Computed values

hydroxylated monoclinic ZrO2(-111), with 4.5 bridging OH per nm², MoCl5 adsorbed on a full inhibitor layer of aniline (bound by aniline + OH* → C6H6N* + H2O; 2.3 per nm²), less one molecule per cell,, 1.33 nm² cell by r2SCAN+rVV10 -> shortest Cl–Zr distance between the molecule and the surface (Cl in the molecule, Zr in the surface) 2.69 Å, shortest Mo–O distance between the molecule and the surface (Mo in the molecule, O in the surface) 2.09 Å, precursor Mo height above the top non-hydrogen atom of the undisturbed layer -0.6 Å, adsorbate net charge from Bader analysis -0.92 e
P4mm BaTiO₃(001) slab between two SrO-terminated SrRuO₃(001) electrodes held at the same potential, 25 cation planes thick, ending in TiO2, cubic perovskite SrRuO3 strained to fit the film, abrupt single-domain model, planes counted from the interface that the polarization points away from by r2SCAN+rVV10 (remark: not checked against measurements) -> plane-resolved DOS at E = EF in cation plane no. 7 2.3e-06 per eV per cation, plane-resolved DOS at E = EF in cation plane no. 8 4.5e-08 per eV per cation, plane-resolved DOS at E = EF in cation plane no. 9 1.2e-07 per eV per cation, plane-resolved DOS at E = EF in cation plane no. 10 2.8e-09 per eV per cation, plane-resolved DOS at E = EF in cation plane no. 11 1.9e-08 per eV per cation, plane-resolved DOS at E = EF in cation plane no. 12 8e-10 per eV per cation
oxygen-vacancy–sulfur complex near the interface of an amorphous HfO₂ film on amorphous InGaZn₄O₇, distance from interface 1 into the amorphous InGaZn₄O₇: 0.6 Å by DFT (r2SCAN) (remark: one site in one model; a nearby site is lower; a lower state of another sort isn't counted; includes a wider rearrangement of the stack; a lower structure may be missing; not checked against measurements) -> binding energy Eb referenced to an isolated S atom, positive for a bound state, with the defect charge unchanged at +2 3.13 eV, S binding energy with EF at the valence band edge of a-InGaZn₄O₇ (free-atom reference, positive = bound) 3.13 eV, Eb(S) at EF = midgap of a-InGaZn₄O₇ (vs. free S atom, Eb > 0 means bound) 3.13 eV, detachment energy of sulfur as a free atom when the Fermi level lies at the conduction band edge of amorphous InGaZn₄O₇ 3.73 eV
Si(111) with an on-top H monolayer (one per top Si) in which Br replaces H at an areal density of 2.6 nm⁻², recoil ejection of Br from the surface, PKA: outermost Br with 1 Br–Si bond to the surface, E_PKA = 4.817 eV, direction: outward normal, cell: 1.15 nm², temperature: 0 K, one trajectory by r2SCAN molecular dynamics -> maximum restoring force F_max on Br 2.35 eV/Å, displacement of Br along the outward surface normal at the maximum restoring force 0.73 Å, outgoing angle θ_out measured from the normal as the Br gets clear of the surface 0 °, kinetic energy of the outgoing bromine atom transverse to the surface normal as it comes free 0.00 eV, E_kin of the slab at the instant the ejected Br clears the surface 0.42 eV, displacement of the most displaced slab atom as the bromine atom clears the surface 0.29 Å
gaseous WEtCl5⁻, doublet, anion of: pentachloro(ethyl)tungsten by ωB97X-D3(BJ) -> distance from central W to ligand C 2.135 Å, center-to-ligand d_min(W–Cl) 2.319 Å, longest center-to-ligand W–Cl distance 2.378 Å, minimum C-W-Cl angle 80 °, maximum C-W-Cl angle 162 °, smallest Cl–W–Cl bond angle 83 °
bulk crystalline SnO₂ in P42/mnm, etch reaction SnO2(s) + 4 HCOOH(g) → Sn(HCOO)4(g) + 2 H2O(g) by RPBE//r2SCAN+rVV10 (remark: only r2SCAN+rVV10 has a lab check's verdict) -> overall reaction energy per atom removed -0.04 eV
amorphous SiO₂ surface bearing 4.1 Si-CH₃ groups per square nanometer, etch step (*O)3Si(CH3) + HF(g) + HF(g) → (*O)3SiF + CH4(g) + HF(g) (HF replacing CH3, with a second HF as the proton's relay), initial d(Si-O) = 1.61, 1.64, 1.66 Å and d(Si-C) = 1.84 Å at the reacting Si, 1.84 Å bond broken, cell area 1.45 nm² by HSE06-D3(BJ)//r2SCAN+rVV10 with a ωB97M-V cluster correction (remark: r2SCAN+rVV10 missed its lab check on barriers; a higher saddle may lie on the way; may include the release of crowding strain; one patch of a glass that a learned potential made; one site of one small amorphous model) -> activation energy from the adsorbed state 2.54 eV, transition-state energy relative to the separated reactants 1.69 eV, transition-state energy relative to the adsorbed products 3.81 eV
gas-phase NHBr₂ fragmenting into NBr₂ and atomic hydrogen by r2SCAN-D4//ωB97X-D3(BJ) (remark: not checked against measurements) -> 0 K bond dissociation energy 3.20 eV
amorphous W45N30O25, melt-quenched, atoms at rest by LDA + Kubo-Greenwood on PBEsol geometries (remark: the same calculation in r2SCAN missed its lab check on glasses; the true value may be far higher, owing to localization; not fully relaxed; a learned potential made the glass) -> residual resistivity ρ0 355 uOhm cm
V_Lu at the Al/Lu-terminated L1_2 Al₃Lu(111) surface, ideal bulk-truncated surface by DFT (r2SCAN) (remark: not checked against measurements; its lowest form is Al vacancy plus Al on Lu's site; this ideal face wouldn't be stable in equilibrium) -> effective formation energy at 300 °C relative to the stoichiometric bulk crystal 1.26 eV
wurtzite GaN with Sr on 4.17% of the cation sites and Ti on 4.17% of the cation sites, stress-free, one quasi-random Ga44Sr2Ti2N48 cell by DFT (LDA) (remark: not checked against measurements) -> static dielectric constant in the c-plane, strain-clamped 10.46, static k value along c at fixed strain 11.74
stack of MoSe2, WSe2 and WSe2 (bottom to top) in AbA CaC BcB stacking, stacking sequence read from the bottom up, capital letters denote anions, lattice-matched by strain by rev-vdW-DF2 with spin-orbit coupling (remark: not checked against measurements) -> layer 2 contribution to the CBM (layers counted from the bottom) 42 %, layer 3 contribution to the CBM (layers counted from the bottom) 27 %
gaseous Sc(SiH3)3, name: tris(silyl)scandium by ωB97M-V//ωB97X-D3(BJ) (remark: not checked against measurements) -> vertical ionization potential 8.66 eV, adiabatic IE with rearrangement upon ionization 6.14 eV, E(neutral) − E(anion) with both at the neutral equilibrium geometry 1.90 eV, AEA 2.26 eV, anion vertical detachment energy 2.49 eV
4H-silicon carbide, vacancy–germanium defect pair (Vac_C–Ge_Si), 4H polytype, charge -1, spin 1/2, on the hexagonal site of C and the hexagonal site of Si, about C1 symmetry, nucleus: C with 4 Si at 1.87 to 1.89 Å, 4.81 Å from the atom with the most spin by r2SCAN on HSE06 geometries -> spin-up minus spin-down electron count in the atom's Voronoi cell 0.034 electrons
loss of O⁻ from IrO₂(OH) on gas-phase electron attachment to leave neutral IrO(OH) by ωB97M-V//ωB97X-D3(BJ) (remark: not checked against measurements) -> thermochemical onset at 0 K 2.82 eV
In-Ga-Zn oxide (amorphous, 5:1:3 metal atomic ratio), Zn atom (bonded to 4 O at 1.92 to 2.10 Å), pristine, quenched model 3 by DFT (r2SCAN) (remark: such values missed their lab check; a learned potential made the glass) -> C_Q(⁶⁷Zn) -23.5 MHz, asymmetry parameter η of the electric field gradient tensor 0.68
gas-phase reaction GeCl3(NHMe) → GeHCl3 + HN=CH2 by ωB97M(2)//PBE0-D3(BJ) (remark: not checked against measurements) -> enthalpy of activation at 298 K (one step) 325.0 kJ mol⁻¹
γ-indium monoselenide, silicon incorporated on the selenium sublattice (Si_Se), lattice site of multiplicity 3 and Wyckoff letter a, bonded to 3 In, bond lengths averaging 2.65 Å by r2SCAN+rVV10 -> d_min(Si–In), q = -1 2.55 Å, Si displacement from the ideal lattice site, charge state -1 0.20 Å
the reaction CNH* → CN* + H* on Si-terminated ZrSi2(021) (axes c < a < b) by rev-vdW-DF2 -> dTS(N-H), breaking bond 1.29 Å, ν‡ (magnitude of the imaginary frequency, fixed slab) 1013 cm^-1, net Bader charge of the adsorbate at the transition state -1.04 e, ZPE correction to the forward barrier -0.20 eV
substitutional Mo on the Ir site in amorphous Ir₄₅Ta₅₅, unweighted average over sites by DFT (r2SCAN) (remark: not checked against measurements; a learned potential made the glass; only 2 sites gave a value) -> ΔE_sub, reference: bulk Mo, bulk Ir 1.26 eV
Cr diffusing along the Σ7 (321) grain boundary with symmetric tilt about [-111] in face-centred cubic Au by DFT (r2SCAN) (remark: this method missed its lab check) -> Ea along [-111], with any defect formation energy included 0.83 eV
monoclinic hafnium oxide in P2₁/c, zirconium–carbon defect pair (Zr_Hf–C_O), defect charge +3, O site with CN = 3, C1 point symmetry by RPBE at r2SCAN's lattice -> ⟨d(C–O)⟩ over 2 O neighbors of the defect C 1.405 Å
NbB₂ (niobium diboride) in P6/mmm by RPBE on r2SCAN geometries -> formation enthalpy -0.7 eV/atom [measured: formation enthalpy = -251 kJ/mol, or -0.8671 eV/atom (298 K)]
C in Fd-3m, F on C's site, net spin 2 μB at charge -1 and 1 μB at charge -2 by hybrid DFT (HSE06) (remark: such energies were too low in their lab check) -> vertical excitation energy from the defect level to the CBM, initial charge state -2 0.25 eV, Eem^vert (h⁺ capture, initial q = -2) 5.05 eV, optical ionization energy (vertical) for hole detrapping from charge -1 5.27 eV